Simulation summary

Task: estimate the RPBE result for a Pt-vacancy complex (V<sub>Ti</sub>–Pt<sub>Ti</sub>) in alpha-Ti [P6<sub>3</sub>/mmc] (lowest-energy structure on the migration pathway) (remark: a rival form or path lies close; the same calculation in PBEsol missed its lab check).
Answer: trace of the relaxation volume tensor -11.7 Å³

Q: What does r²SCAN give for diffusion of the interstitial C along the coincidence interface of tetragonal MoSi2(110) with N-terminated wurtzite AlN(000-1) (matched at 4:9 surface cells, rotated by 0.1°, AlN strained by -2.8% and -3.1%) (remark: this method missed its lab check; an idealized interface)?
A: The ΔE<sub>m</sub> ([-111]) is 1.17 eV, the migration energy barrier for the in-plane direction perpendicular to [-111] is 1.17 eV, the excess migration barrier over bulk for the easiest direction is 0.65 eV and the migration barrier in the easiest direction minus the bulk's, plus the segregation energy is -2.93 eV.

Q: What does binary-encounter-Bethe (BEB) theory on G0W0 levels//ωB97X-D3(BJ) give for gaseous GeH2(NMe3) (name: dihydrido(trimethylamine)germanium) (remark: not checked against measurements)?
A: The total electron impact ionisation cross-section at 50 eV is 16.2 Å², the total electron impact ionisation cross-section at 70 eV is 16.6 Å², the total electron impact ionisation cross-section at 100 eV is 15.7 Å², the total electron impact ionisation cross-section at 200 eV is 12.0 Å², the total electron impact ionisation cross-section at 500 eV is 6.87 Å² and the total electron impact ionisation cross-section at 1000 eV is 4.12 Å².

Task: estimate the r2SCAN ΔSCF result for a Zn–S defect pair (Zn<sub>Ga</sub>–S<sub>As</sub>) in zinc blende GaAs (charge 0, atom: As with 1 Zn at 2.43 Å and 3 Ga at 2.43 to 2.44 Å, 2.4 Å from the defect) (remark: such values missed their lab check; one k-point can split like atoms by about 0.3 eV).
Answer: ΔE<sub>B</sub>(As 3d) relative to the perfect crystal -0.27 eV, As 3d initial-state CLS vs. defect-free bulk -0.30 eV and screening contribution to the As 3d binding-energy shift with respect to the pristine crystal 0.03 eV

Task: estimate the r²SCAN result for an O atom (bonded to 1 Si at 1.86 Å, 2 Hf at 2.19 to 2.43 Å and 2 Ti at 2.42 to 2.43 Å; bonded to the added Si; 1.3 Å outside the electrode's outer plane that the polarization points towards) at Si on Ti's site (in the electrode's outer plane that the polarization points towards) in a stack of orthorhombic Hf0.5Zr0.5O2 between TiN(111) electrodes with 5.6 more O per nm² (remark: one small model of the interface; the oxide has a head-to-head domain wall).
Answer: Bader charge on O in the ground state -1.53 e

Task: estimate the r²SCAN result for P on C's site at the C core of the basal 30° Shockley partial in SiC [P63mc] (4H polytype, Burgers vector 1/3⟨1-100⟩, line along ⟨11-20⟩, glide plane (0001), core structure: glide set, with its core atoms paired along the line, one defect per 12.3 Å of line) (remark: this method missed its lab check in Si).
Answer: defect–dislocation interaction energy at defect charge q = +1, with attraction counted as positive 1.29 eV

Task: estimate the rev-vdW-DF2 result for the reaction Hf(MeCp)2* + H* → Hf(MeCp)* + MeCpH* on Si-terminated HfSi(210) (axes b < c < a) (MeCpH: 1-methylcyclopentadiene) (remark: this method puts whole depositions too far uphill).
Answer: surface reaction energy ΔE, each adsorbate in its own cell 0.48 eV

Q: What does LAK on r2SCAN geometries give for a Zn atom (bonded to 4 O; 2.63 Å from the defect) at interstitial H (charge -1; as H on metal; nearest metals In at 1.8 Å, Ga at 2.2 Å, Zn at 2.6 Å, Zn at 2.7 Å and Ga at 2.9 Å) in amorphous In-Ga-Zn oxide (In:Ga:Zn = 5:1:6) (remark: such values missed their lab check; a learned potential made the glass; usually not the lowest form at this charge; the sign means little, as η is near 1)?
A: The C_Q (e²qQ/h) of ⁶⁷Zn is -20.1 MHz.